Relaxed structures from a DFT study of these cases:
- tetrakis(dimethylamido)hafnium adsorbed on a full inhibitor layer of butanoic acid (bound by nPrCOOH → C4H7O2* + ½ H2; 6.1 per nm²) on bare Cu(111)
- the reaction [C4H7O2]* + Hf(NMe2)4 → NMe2* + [C4H7O2]Hf(NMe2)3* (Hf(NMe2)4 = tetrakis(dimethylamido)hafnium) at a full inhibitor layer of butanoic acid (bound by nPrCOOH → C4H7O2* + ½ H2; 6.1 per nm²) on bare Cu(111)
- the reaction Hf(NMe2)4 → C8H23HfN4* + H* (by C-H scission; Hf(NMe2)4 = tetrakis(dimethylamido)hafnium) at a full inhibitor layer of butanoic acid (bound by nPrCOOH → C4H7O2* + ½ H2; 6.1 per nm²) on bare Cu(111)
- the reaction Hf(NMe2)4 → Hf(NMe2)3* + NMe2* (Hf(NMe2)4 = tetrakis(dimethylamido)hafnium) at a full inhibitor layer of butanoic acid (bound by nPrCOOH → C4H7O2* + ½ H2; 6.1 per nm²) on bare Cu(111)
- tetrakis(dimethylamido)hafnium adsorbed on a full inhibitor layer of butanoic acid (bound by nPrCOOH → C4H7O2* + ½ H2; 6.1 per nm²), less one molecule per cell, on bare Cu(111)
- the reaction Hf(NMe2)4 → C8H23HfN4* + H* (by C-H scission; Hf(NMe2)4 = tetrakis(dimethylamido)hafnium) at a full inhibitor layer of butanoic acid (bound by nPrCOOH → C4H7O2* + ½ H2; 6.1 per nm²), less one molecule per cell, on bare Cu(111)
- the reaction [C4H7O2]* + Hf(NMe2)4 → NMe2* + [C4H7O2]Hf(NMe2)3* (Hf(NMe2)4 = tetrakis(dimethylamido)hafnium) at a full inhibitor layer of butanoic acid (bound by nPrCOOH → C4H7O2* + ½ H2; 6.1 per nm²), less one molecule per cell, on bare Cu(111)
- the reaction Hf(NMe2)4 → Hf(NMe2)3* + NMe2* (Hf(NMe2)4 = tetrakis(dimethylamido)hafnium) at a full inhibitor layer of butanoic acid (bound by nPrCOOH → C4H7O2* + ½ H2; 6.1 per nm²), less one molecule per cell, on bare Cu(111)

They can include metastable forms and reference structures, such as a clean host or a free molecule. Learned potentials proposed many of the starting structures, and made any amorphous part.

A slab (C44Cu108H87HfN4O18), relaxed in r2SCAN+rVV10 with the first 54 atoms held:
262
Lattice="13.0813 0 0 -6.5407 11.3288 0 0 0 32.5" pbc="T T F"
Cu 2.907 0 6
Cu 7.267 0 6
Cu 11.628 0 6
Cu 0.727 1.259 6
Cu 5.087 1.259 6
Cu 9.448 1.259 6
Cu -1.454 2.518 6
Cu 2.907 2.518 6
Cu 7.267 2.518 6
Cu 0.727 3.776 6
Cu 5.087 3.776 6
Cu 9.448 3.776 6
Cu -1.454 5.035 6
Cu 2.907 5.035 6
Cu 7.267 5.035 6
Cu -3.634 6.294 6
Cu 0.727 6.294 6
Cu 5.087 6.294 6
Cu -1.454 7.553 6
Cu 2.907 7.553 6
Cu 7.267 7.553 6
Cu -3.634 8.811 6
Cu 0.727 8.811 6
Cu 5.087 8.811 6
Cu -5.814 10.07 6
Cu -1.453 10.07 6
Cu 2.907 10.07 6
Cu 1.454 0 8.056
Cu 5.814 0 8.056
Cu 10.174 0 8.056
Cu -0.727 1.259 8.056
Cu 3.634 1.259 8.056
Cu 7.994 1.259 8.056
Cu 1.454 2.518 8.056
Cu 5.814 2.518 8.056
Cu 10.174 2.518 8.056
Cu -0.727 3.776 8.056
Cu 3.634 3.776 8.056
Cu 7.994 3.776 8.056
Cu -2.907 5.035 8.056
Cu 1.454 5.035 8.056
Cu 5.814 5.035 8.056
Cu -0.727 6.294 8.056
Cu 3.634 6.294 8.056
Cu 7.994 6.294 8.056
Cu -2.907 7.553 8.056
Cu 1.454 7.553 8.056
Cu 5.814 7.553 8.056
Cu -5.087 8.811 8.056
Cu -0.727 8.811 8.056
Cu 3.634 8.811 8.056
Cu -2.907 10.07 8.056
Cu 1.454 10.07 8.056
Cu 5.814 10.07 8.056
Cu 6.526 1.23 10.108
Cu 10.865 1.238 10.083
Cu 2.173 1.251 10.106
Cu 0.002 2.518 10.071
Cu 4.34 2.508 10.141
Cu 8.723 2.52 10.094
Cu 6.515 3.773 10.096
Cu 10.903 3.757 10.085
Cu -0.004 5.034 10.143
Cu 4.334 4.99 10.123
Cu 8.71 5.029 10.126
Cu -2.19 6.285 10.107
Cu 2.178 6.291 10.148
Cu 6.553 6.273 10.115
Cu 0.003 7.53 10.095
Cu 4.344 7.514 10.077
Cu 8.706 7.545 10.146
Cu -2.208 8.795 10.077
Cu 2.196 8.79 10.115
Cu 6.546 8.791 10.09
Cu -4.385 10.063 10.134
Cu 0.012 10.072 10.105
Cu 4.336 10.051 10.08
Cu -2.184 11.294 10.079
Cu 6.529 11.298 10.085
Cu 2.164 3.761 10.156
Cu 2.163 11.31 10.155
Cu 7.255 2.494 12.043
Cu 11.618 2.457 12.043
Cu 5.082 8.776 12.027
Cu 0.719 1.208 12.062
Cu 5.096 1.214 12.105
Cu 9.464 3.758 12.128
Cu -1.482 5.011 12.13
Cu 5.077 6.249 12.063
Cu -1.453 7.526 12.085
Cu 0.783 8.81 12.071
Cu -1.414 10.014 12.066
Cu -3.637 11.311 12.104
Cu 5.031 11.268 12.062
Cu 9.416 1.274 12.157
Cu 2.838 2.5 12.211
Cu 5.08 3.726 12.212
Cu 0.672 3.774 12.17
Cu 2.903 5.021 12.169
Cu 7.263 4.988 12.162
Cu -3.648 6.333 12.157
Cu 0.708 6.314 12.195
Cu 7.202 7.524 12.174
Cu 2.941 7.557 12.21
Cu -3.667 8.838 12.152
Cu 2.903 10.068 12.196
Cu 7.205 10.065 12.193
Cu 0.71 11.322 12.269
O -0.59 1.541 13.692
O 4.124 0.425 13.76
O -1.182 8.732 13.763
O 10.562 4.268 13.883
O 9.137 1.574 14.074
O 0.361 3.503 14.15
O 7.358 4.585 14.093
O 2.742 5.113 14.088
O -3.411 6.3 14.137
O 6.988 7.691 14.117
O 3.546 7.832 14.112
O -3.359 9.046 14.126
O 2.783 2.14 14.24
O 5.336 3.622 14.195
O 0.837 6.304 14.164
O 7.052 9.936 14.184
O 3.295 10.059 14.16
O 7.292 0.308 14.29
C -0.069 2.394 14.511
C -2.199 8.848 14.539
C 3.595 1.265 14.587
C -2.992 5.218 14.601
C 6.379 4.091 14.722
C 1.792 5.667 14.699
C 7.159 8.793 14.712
C 3.618 8.958 14.684
C 8.262 0.961 14.758
H 11.418 0.633 15.871
H 0.72 1.121 15.938
H 5.058 1.728 15.911
C 0.012 1.953 15.936
C 4.117 1.174 15.988
H -0.021 7.812 15.953
C -1.959 8.71 16.013
H 0.01 9.543 15.993
C 10.091 5.028 16.092
H 7.458 5.997 16.131
C 4.144 8.977 16.097
H 4.413 0.142 16.184
C 6.504 4.098 16.23
H -0.971 4.324 16.203
C 1.788 5.517 16.199
H 8.406 8.019 16.193
H 4.797 8.111 16.213
C 7.544 8.691 16.17
H 4.741 9.882 16.237
C 8.5 1.028 16.255
H 11.005 2.274 16.261
H 9.647 4.052 16.309
H 3.718 4.623 16.33
H -2.47 7.787 16.314
H -4.424 10.501 16.287
H 9.317 0.319 16.425
H 1.247 4.585 16.395
H -1.117 6.042 16.384
C -0.499 8.675 16.422
C 11.742 1.493 16.464
H 8.935 2.007 16.467
H 0.437 2.749 16.549
H 7.38 3.496 16.488
H 9.462 5.797 16.543
H -2.501 9.512 16.521
H 5.789 6.082 16.612
H 1.195 6.316 16.648
H 3.723 6.347 16.551
H 5.626 3.634 16.681
C -1.58 5.096 16.671
H 6.748 8.168 16.705
H 2.962 2.759 16.848
C 3.175 5.44 16.809
C 6.711 5.513 16.759
C -5.223 10.003 16.846
H -6.096 10.653 16.767
H 2.43 8.027 16.974
H 2.372 9.768 17.042
H 0.357 11.113 16.968
H 6.572 1.49 17.057
C 3.269 1.743 17.11
C 7.352 0.746 17.203
H 2.35 1.163 17.212
C 3.043 8.912 17.152
C -0.371 8.643 17.938
C 11.769 1.179 17.952
H 12.46 0.366 18.187
C -1.589 4.947 18.185
C 7.118 5.532 18.223
H 10.78 0.892 18.315
C 3.113 5.264 18.317
H 0.667 8.582 18.266
C -4.842 9.813 18.306
C 4.019 1.72 18.435
H 4.908 2.355 18.408
H 8.054 4.986 18.378
H -0.902 7.784 18.358
H -4.001 9.12 18.407
H -0.805 9.542 18.386
H -0.989 2.05 18.527
H -2.064 4.009 18.483
H 2.613 4.328 18.584
H -0.575 4.958 18.594
H 7.266 6.554 18.584
C 3.637 8.872 18.553
H 4.349 0.705 18.681
C 7.801 0.782 18.658
H -2.149 5.76 18.659
H 4.286 8 18.673
H 4.24 9.763 18.746
H 4.108 5.247 18.767
H 2.552 6.08 18.785
H -4.555 10.752 18.788
H 8.536 0.001 18.871
H 8.262 1.744 18.903
H 6.361 5.063 18.856
H 7.403 9.389 18.872
H 6.956 0.64 19.336
H 3.391 2.071 19.257
H 2.862 8.82 19.321
H 1.035 2.866 19.585
H -2.443 9.689 20.123
H 1.001 1.24 20.283
H 6.412 3.11 20.363
C 0.954 2.303 20.53
H 4.787 3.787 20.551
H -1.209 10.765 20.805
H -0.047 2.511 20.941
H 2.076 4.713 20.953
C 5.656 3.418 21.101
C -2.076 10.149 21.053
H -4.748 9.714 21.199
N 2.003 2.654 21.455
H 6.084 4.262 21.666
H -1.735 9.325 21.7
N -3.093 10.947 21.693
C 1.973 4.055 21.828
N 5.284 2.323 21.967
H 7.212 1.458 22.057
C -4.25 10.157 22.073
Hf 3.444 1.539 22.35
H 1.04 4.327 22.343
H 2.803 4.295 22.506
H -4.99 10.775 22.596
C 6.419 1.831 22.722
H -3.977 9.334 22.751
H 6.126 1.003 23.377
H 6.863 2.612 23.358
N 3.131 1.424 24.369
H 1.997 3.183 24.561
H -2.36 10.941 24.553
C 3.677 0.355 25.178
C 2.412 2.382 25.178
H 1.572 1.915 25.716
H -3.651 11.158 25.741
H 4.406 0.726 25.915
H 3.06 2.848 25.936

A slab (C44Cu108H87HfN4O18), relaxed in r2SCAN+rVV10 with the first 54 atoms held:
262
Lattice="13.0813 0 0 -6.5407 11.3288 0 0 0 32.5" pbc="T T F"
Cu 2.907 0 6
Cu 7.267 0 6
Cu 11.628 0 6
Cu 0.727 1.259 6
Cu 5.087 1.259 6
Cu 9.448 1.259 6
Cu -1.454 2.518 6
Cu 2.907 2.518 6
Cu 7.267 2.518 6
Cu 0.727 3.776 6
Cu 5.087 3.776 6
Cu 9.448 3.776 6
Cu -1.454 5.035 6
Cu 2.907 5.035 6
Cu 7.267 5.035 6
Cu -3.634 6.294 6
Cu 0.727 6.294 6
Cu 5.087 6.294 6
Cu -1.454 7.553 6
Cu 2.907 7.553 6
Cu 7.267 7.553 6
Cu -3.634 8.811 6
Cu 0.727 8.811 6
Cu 5.087 8.811 6
Cu -5.814 10.07 6
Cu -1.453 10.07 6
Cu 2.907 10.07 6
Cu 1.454 0 8.056
Cu 5.814 0 8.056
Cu 10.174 0 8.056
Cu -0.727 1.259 8.056
Cu 3.634 1.259 8.056
Cu 7.994 1.259 8.056
Cu 1.454 2.518 8.056
Cu 5.814 2.518 8.056
Cu 10.174 2.518 8.056
Cu -0.727 3.776 8.056
Cu 3.634 3.776 8.056
Cu 7.994 3.776 8.056
Cu -2.907 5.035 8.056
Cu 1.454 5.035 8.056
Cu 5.814 5.035 8.056
Cu -0.727 6.294 8.056
Cu 3.634 6.294 8.056
Cu 7.994 6.294 8.056
Cu -2.907 7.553 8.056
Cu 1.454 7.553 8.056
Cu 5.814 7.553 8.056
Cu -5.087 8.811 8.056
Cu -0.727 8.811 8.056
Cu 3.634 8.811 8.056
Cu -2.907 10.07 8.056
Cu 1.454 10.07 8.056
Cu 5.814 10.07 8.056
Cu 6.528 1.247 10.119
Cu 10.871 1.243 10.074
Cu 2.172 1.254 10.11
Cu 0.006 2.521 10.072
Cu 4.34 2.508 10.139
Cu 8.718 2.534 10.094
Cu 6.53 3.757 10.128
Cu 10.906 3.757 10.082
Cu 0.003 5.034 10.137
Cu 4.345 4.987 10.118
Cu 8.714 5.032 10.126
Cu -2.189 6.284 10.102
Cu 2.184 6.286 10.135
Cu 6.558 6.275 10.107
Cu 0 7.527 10.086
Cu 4.357 7.515 10.071
Cu 8.705 7.548 10.145
Cu -2.212 8.791 10.07
Cu 2.191 8.793 10.099
Cu 6.532 8.794 10.114
Cu 4.34 10.039 10.084
Cu -4.387 10.064 10.135
Cu 0.002 10.069 10.086
Cu -2.188 11.298 10.076
Cu 2.158 11.311 10.128
Cu 6.535 11.303 10.083
Cu 2.17 3.766 10.162
Cu 11.621 2.459 12.049
Cu 5.099 6.236 12.045
Cu -1.435 10.007 12.047
Cu 5.023 11.272 12.041
Cu 0.711 1.223 12.073
Cu 5.083 1.21 12.101
Cu 9.443 1.264 12.113
Cu 7.293 2.477 12.123
Cu 9.497 3.786 12.121
Cu -1.459 5.018 12.119
Cu -1.444 7.523 12.08
Cu -3.668 8.845 12.149
Cu 0.777 8.8 12.054
Cu 5.068 8.765 12.084
Cu -3.647 11.322 12.113
Cu 2.84 2.517 12.213
Cu 5.101 3.716 12.21
Cu 0.684 3.792 12.169
Cu 2.927 5.035 12.179
Cu 7.28 5.006 12.156
Cu -3.628 6.338 12.156
Cu 0.729 6.321 12.191
Cu 7.22 7.537 12.178
Cu 2.932 7.559 12.153
Cu 2.873 10.096 12.177
Cu 7.194 10.081 12.196
Cu 0.672 11.279 12.208
O -0.581 1.61 13.73
O 4.105 0.453 13.782
O -1.169 8.746 13.752
O 8.451 1.922 13.855
O 10.486 4.21 13.931
O 3.954 8.04 13.907
O 7.292 4.789 14.103
O 2.836 5.241 14.116
O -3.338 6.311 14.128
O 7.09 7.727 14.123
O -3.343 9.074 14.122
O 2.794 2.197 14.249
O 0.383 3.576 14.161
O 5.397 3.592 14.186
O 0.906 6.394 14.166
O 7.053 9.972 14.19
O 3.169 10.117 14.189
O 7.15 0.155 14.274
C -0.057 2.472 14.532
C -2.182 8.878 14.531
C 7.934 1.049 14.649
C 3.596 1.312 14.598
C -2.988 5.214 14.618
C 3.735 9.082 14.615
C 6.377 4.183 14.72
C 1.863 5.771 14.713
C 7.211 8.833 14.717
H 11.427 0.724 15.913
H 5.071 1.774 15.911
H 0.027 7.915 15.94
H 0.728 1.207 15.968
C 4.125 1.232 16
C 0.024 2.042 15.963
C -1.932 8.765 16.007
C 4.22 9.05 16.039
H 0.013 9.646 15.965
H 9.233 0.418 16.133
C 8.406 1.135 16.083
C 10.114 5.083 16.117
H 4.405 0.198 16.208
H 8.856 2.119 16.223
C 6.498 4.178 16.228
H -0.936 4.407 16.194
C 1.825 5.613 16.213
H 7.473 6.064 16.173
H -4.624 8.086 16.216
H 4.84 8.163 16.157
C 7.588 8.748 16.18
H 4.852 9.931 16.196
H 11.019 2.368 16.322
H -1.101 6.126 16.344
H -2.419 7.833 16.321
H -4.405 10.575 16.294
H 9.678 4.117 16.388
H 1.287 4.674 16.384
H 3.759 4.738 16.398
C -0.469 8.77 16.406
C 11.757 1.584 16.504
H 7.371 3.564 16.472
H 9.492 5.87 16.548
H -2.491 9.561 16.506
H 0.453 2.838 16.573
H 5.804 6.16 16.645
H 3.74 6.46 16.643
H 5.621 3.704 16.671
C -1.545 5.179 16.662
H 1.21 6.403 16.651
H 6.794 8.22 16.714
H 2.998 2.846 16.841
C 6.717 5.577 16.786
C -5.199 10.069 16.85
H -6.08 10.707 16.763
C 3.191 5.543 16.866
H 2.44 8.184 16.876
H 2.474 9.925 16.954
H 0.39 11.198 17.003
H 6.577 1.571 17.107
C 3.289 1.831 17.117
C 3.096 9.036 17.071
C 7.385 0.845 17.172
H 2.362 1.265 17.23
C -0.325 8.752 17.921
C 11.809 1.256 17.988
H 12.508 0.443 18.201
C -1.515 5.058 18.177
H 0.719 8.748 18.237
C 7.113 5.565 18.254
C -4.822 9.889 18.314
H 10.827 0.961 18.363
C 4.04 1.815 18.443
H 4.934 2.443 18.41
H 8.048 5.015 18.405
C 3.082 5.349 18.37
H -0.807 7.87 18.353
H -3.969 9.212 18.419
H -0.799 9.632 18.368
H -1.954 4.111 18.503
C 3.663 8.955 18.482
C 7.984 0.913 18.57
H -0.943 2.122 18.565
H 2.582 4.405 18.607
H -0.493 5.108 18.564
H -2.09 5.861 18.648
H 7.259 6.579 18.638
H 4.27 8.054 18.606
H 8.742 0.141 18.723
H 4.362 0.8 18.698
H 8.457 1.884 18.75
H 4.302 9.816 18.695
H 2.497 6.154 18.827
H -4.555 10.834 18.795
H 6.35 5.083 18.871
H 4.062 5.336 18.852
H 7.428 9.451 18.876
H 2.873 8.929 19.237
H 7.211 0.776 19.331
H 3.415 2.178 19.262
H 1.083 2.962 19.634
H -2.377 9.856 20.086
H 1.028 1.315 20.284
H 6.43 3.165 20.448
C 0.986 2.371 20.56
H 4.798 3.824 20.643
H -1.189 10.992 20.749
H -0.016 2.577 20.968
C -1.994 10.303 21.014
H 2.165 4.757 21.069
C 5.673 3.466 21.19
H -4.604 9.659 21.254
N 2.027 2.684 21.507
H -1.559 9.483 21.609
N -3.034 10.998 21.737
H 6.094 4.315 21.753
C 2.014 4.075 21.918
H 7.254 1.52 22.142
N 5.316 2.367 22.057
C -4.107 10.105 22.128
Hf 3.469 1.584 22.415
H 1.068 4.352 22.407
H 2.821 4.276 22.638
H -4.869 10.641 22.705
C 6.457 1.886 22.809
H -3.741 9.277 22.756
H 6.894 2.671 23.445
H 6.173 1.055 23.463
N 3.071 1.45 24.418
H 1.605 2.947 24.536
H -2.124 11.181 24.656
C 2.132 2.24 25.181
C 3.752 0.484 25.253
H 1.373 1.608 25.668
H -3.502 11.144 25.761
H 4.36 0.966 26.035
H 2.629 2.817 25.977

A slab (C40Cu108H80HfN4O16), relaxed in r2SCAN+rVV10 with the first 54 atoms held:
249
Lattice="13.0813 0 0 -6.5407 11.3288 0 0 0 32.5" pbc="T T F"
Cu 2.907 0 6
Cu 7.267 0 6
Cu 11.628 0 6
Cu 0.727 1.259 6
Cu 5.087 1.259 6
Cu 9.448 1.259 6
Cu -1.454 2.518 6
Cu 2.907 2.518 6
Cu 7.267 2.518 6
Cu 0.727 3.776 6
Cu 5.087 3.776 6
Cu 9.448 3.776 6
Cu -1.454 5.035 6
Cu 2.907 5.035 6
Cu 7.267 5.035 6
Cu -3.634 6.294 6
Cu 0.727 6.294 6
Cu 5.087 6.294 6
Cu -1.454 7.553 6
Cu 2.907 7.553 6
Cu 7.267 7.553 6
Cu -3.634 8.811 6
Cu 0.727 8.811 6
Cu 5.087 8.811 6
Cu -5.814 10.07 6
Cu -1.453 10.07 6
Cu 2.907 10.07 6
Cu 1.454 0 8.056
Cu 5.814 0 8.056
Cu 10.174 0 8.056
Cu -0.727 1.259 8.056
Cu 3.634 1.259 8.056
Cu 7.994 1.259 8.056
Cu 1.454 2.518 8.056
Cu 5.814 2.518 8.056
Cu 10.174 2.518 8.056
Cu -0.727 3.776 8.056
Cu 3.634 3.776 8.056
Cu 7.994 3.776 8.056
Cu -2.907 5.035 8.056
Cu 1.454 5.035 8.056
Cu 5.814 5.035 8.056
Cu -0.727 6.294 8.056
Cu 3.634 6.294 8.056
Cu 7.994 6.294 8.056
Cu -2.907 7.553 8.056
Cu 1.454 7.553 8.056
Cu 5.814 7.553 8.056
Cu -5.087 8.811 8.056
Cu -0.727 8.811 8.056
Cu 3.634 8.811 8.056
Cu -2.907 10.07 8.056
Cu 1.454 10.07 8.056
Cu 5.814 10.07 8.056
Cu 2.176 1.25 10.062
Cu 6.514 1.23 10.132
Cu 10.867 1.243 10.085
Cu -0.004 2.505 10.06
Cu 8.714 2.518 10.088
Cu 2.195 3.766 10.101
Cu 6.517 3.778 10.102
Cu 10.892 3.763 10.06
Cu -0.01 5.043 10.091
Cu 4.335 4.998 10.132
Cu 8.707 5.04 10.137
Cu -2.2 6.296 10.123
Cu 6.549 6.277 10.127
Cu -0.004 7.532 10.102
Cu 4.339 7.524 10.091
Cu -2.208 8.799 10.083
Cu 2.195 8.792 10.116
Cu 6.549 8.791 10.105
Cu -4.388 10.04 10.123
Cu 0.008 10.066 10.098
Cu 4.346 10.06 10.075
Cu -2.179 11.312 10.102
Cu 2.169 11.311 10.136
Cu 6.545 11.286 10.099
Cu 4.366 2.499 10.153
Cu 2.177 6.292 10.161
Cu 8.712 7.537 10.181
Cu 0.694 3.736 12.046
Cu 5.081 8.795 12.033
Cu -3.675 11.313 12.049
Cu 11.616 0.004 12.079
Cu 0.69 1.244 12.079
Cu 9.462 1.282 12.14
Cu -1.414 2.465 12.064
Cu 2.849 2.474 12.116
Cu 7.252 2.497 12.051
Cu 9.459 3.758 12.091
Cu -1.448 5.002 12.081
Cu 5.054 6.268 12.076
Cu -1.468 7.55 12.108
Cu 0.774 8.791 12.07
Cu -1.439 10.049 12.073
Cu 5.061 1.201 12.235
Cu 5.068 3.751 12.204
Cu 2.865 4.999 12.192
Cu 7.262 4.999 12.182
Cu -3.64 6.335 12.245
Cu 0.675 6.273 12.18
Cu 2.916 7.539 12.243
Cu 7.2 7.536 12.196
Cu -3.675 8.852 12.185
Cu 2.937 10.057 12.157
Cu 0.733 11.306 12.197
Cu 7.199 10.099 12.251
O -2.382 4.196 13.73
O -1.173 8.785 13.777
O 2.629 2.021 13.999
O 9.179 1.54 14.055
O 7.344 4.487 14.1
O 2.542 4.953 14.118
O 0.58 6.045 14.142
O 6.975 7.695 14.131
O 3.472 9.999 14.067
O 7.439 0.12 14.165
O 4.559 0.887 14.169
O 5.217 3.778 14.182
O 3.201 7.779 14.226
O -3.348 9.096 14.161
O -3.29 6.159 14.274
O 7.051 9.939 14.251
C -2.82 5.049 14.594
C -2.172 8.976 14.564
C 8.321 0.853 14.684
C 3.528 1.429 14.66
C 6.31 4.092 14.719
C 1.578 5.505 14.708
C 3.516 8.905 14.702
C 7.119 8.788 14.761
H 10.866 2.591 15.608
H -0.862 3.615 16.01
C 10.314 4.611 16.033
H 0.163 8.447 15.95
C -1.872 9.103 16.028
C 3.994 8.975 16.131
C 8.381 0.954 16.187
H 1.196 1.237 16.189
C 3.338 1.386 16.156
H 1.808 2.866 16.217
C 6.431 4.001 16.222
C 1.607 5.517 16.219
H -0.98 7.165 16.238
C 7.413 8.615 16.232
H 4.575 9.893 16.246
H -1.592 10.154 16.175
C -1.897 3.387 16.285
H 9.272 4.395 16.302
H 7.542 5.827 16.267
H 8.332 8.018 16.258
H 4.65 8.12 16.309
H 6.26 1.088 16.422
H 8.677 1.976 16.432
H 7.248 3.307 16.437
H 3.65 6.103 16.352
H 9.226 0.333 16.512
H 3.549 0.37 16.503
H 3.408 4.386 16.466
H 1.149 6.451 16.546
C -0.746 8.2 16.506
C 1.975 1.869 16.624
H 4.13 2.01 16.586
H 5.517 3.581 16.643
H 0.936 4.725 16.575
H -2.476 5.469 16.649
H 6.645 7.958 16.642
H -2.794 8.932 16.589
H -4.687 10.447 16.738
H 0.363 10.828 16.698
C 3.001 5.344 16.799
H 5.873 5.996 16.759
C 7.095 0.558 16.888
C 6.753 5.351 16.852
H 2.104 9.688 16.893
H 6.668 10.483 17.003
H 2.356 7.973 17.088
C 2.857 8.939 17.15
C -5.526 9.848 17.097
C 11.111 2.911 17.728
H 11.714 2.014 17.875
H 10.081 2.658 18.001
C -0.528 8.326 18.006
C 1.882 1.878 18.141
C 7.162 5.223 18.311
C 3.013 5.442 18.317
H -0.243 9.345 18.283
C 7.149 0.836 18.381
H -1.624 3.665 18.439
H 8.076 4.63 18.411
H 0.258 7.655 18.358
H 1.983 0.867 18.542
H 0.929 2.282 18.493
H 7.298 1.903 18.575
H 2.683 2.479 18.581
H -1.438 8.078 18.558
C 3.374 9.179 18.56
C -5.319 9.44 18.552
H 3.84 10.165 18.642
H 4.024 5.336 18.717
H 2.623 6.404 18.661
H -4.428 8.812 18.66
H 2.392 4.664 18.766
H 7.354 6.201 18.76
H 4.129 8.436 18.832
H 7.978 0.299 18.854
H 6.227 0.535 18.884
H 6.385 4.729 18.902
H 6.909 8.859 18.915
H -0.163 5.183 19.064
H -2.545 5.864 19.227
H -5.205 10.298 19.215
H 2.569 9.123 19.297
H 12.33 0.417 19.558
H 10.741 0.827 20.219
H 9.278 2.761 20.182
C -0.132 5.185 20.167
C -2.428 5.858 20.325
C 11.772 0.584 20.493
H 0.602 4.432 20.472
H 0.254 6.17 20.472
H -2.169 6.885 20.624
H 1.291 1.199 20.788
N -1.426 4.908 20.752
H 9.682 5.617 20.764
H 7.831 3.444 20.924
H 5.212 10.95 21.029
H 8.187 1.715 21.104
C 8.642 2.716 21.077
N -0.722 1.637 21.291
C 0.64 1.315 21.667
Hf -1.686 3.31 21.991
H 0.694 0.373 22.236
H 1.066 2.104 22.293
N 9.41 3.004 22.27
H 7.796 3.754 23.409
H -0.178 5.76 23.447
C 8.593 2.997 23.461
H 8.105 2.023 23.613
N -0.811 3.792 23.749
C -0.139 4.983 24.212
H 11.81 1.822 24.335
H 9.201 3.214 24.341
H 0.918 4.787 24.448
C -0.775 2.72 24.725
H 0.255 2.433 24.984
H -0.604 5.381 25.125
H -1.286 2.998 25.659
